At the HSEsol level, vacancy-ordered double perovskite Cs2SnI6 shows a theoretical minimum vertical gap between the valence and conduction bands of 0.89 eV.